crystal	symmetry	system	method	remark	ΔE_f [eV]
Sc4NiCu3	P4/mmm, tetragonal	neutral Ni-on-Cu antisite defect (site 2 of 2), 32-atom cell, from the pure elements	PET-OMat-S (machine-learned potential)	-	-0.44
Sn6GeSi3	R3m, rhombohedral	neutral Sn-on-Si antisite defect (next to 1 Ge and 3 Si), 30-atom cell, from the pure elements	r2SCAN meta-GGA	-	-0.65
TaNb7AsP7	P2, monoclinic	neutral Nb vacancy (site 1 of 5), 32-atom cell, from the pure elements	rev-vdW-DF2	doubtful: it includes the strain energy of another functional's geometry	4.51
SrPd6Si4	P-6m2, hexagonal	neutral Si-on-Pd antisite defect (11-fold site), 33-atom cell, from the pure elements	BEEF-vdW	doubtful: it includes the strain energy of another functional's geometry	2.27
CaCu4In	F-43m	neutral N interstitial, 24-atom cell, from the pure elements	OFR2	doubtful: it includes the strain energy of another functional's geometry	0.63
MgGa12	Im-3, cubic	neutral Mg-on-Ga antisite defect, 26-atom cell, Mg-rich	GGA-PBEsol	doubtful	-0.20
ZrTiSe2Te2	-	neutral Se vacancy in a sheet, 36-atom cell, from the pure elements	PET-MAD-S 1.6 (machine-learned potential)	-	2.02
ScAg2In	Fm-3m, cubic	neutral Ag vacancy, 64-atom cell, from the pure elements	HSE06 hybrid DFT	doubtful: it includes the strain energy of another functional's geometry	0.64